Simulation summary

Ge2O3 (space group R-3) by r2SCAN+rVV10 → constant-volume specific heat capacity at 298 K 0.476 J g⁻¹ K⁻¹
ScPSe4 (space group C2/m) by r2SCAN+rVV10 → constant-volume specific heat capacity at 298 K 0.349 J g⁻¹ K⁻¹
NH<sub>8</sub>F<sub>5</sub> (space group I4<sub>1</sub>/a) by r2SCAN+rVV10 → constant-volume specific heat capacity at 298 K 1.50 J g⁻¹ K⁻¹
AgGeF6 (space group P-1) by r2SCAN → constant-volume specific heat capacity at 298 K 0.554 J g⁻¹ K⁻¹
Ca<sub>5</sub>SrSe<sub>6</sub> (space group C2/m) by r2SCAN+rVV10 → constant-volume specific heat capacity at 298 K 0.375 J g⁻¹ K⁻¹
Na3SbSe3 (space group P213) by r2SCAN+rVV10 → constant-volume specific heat capacity at 298 K 0.394 J g⁻¹ K⁻¹
CrAl<sub>2</sub>S<sub>4</sub> (space group I-4) by r2SCAN → constant-volume specific heat capacity at 298 K 0.637 J g⁻¹ K⁻¹
MnVO<sub>5</sub>P (space group P-1) by r2SCAN+U → constant-volume specific heat capacity at 298 K 0.627 J g⁻¹ K⁻¹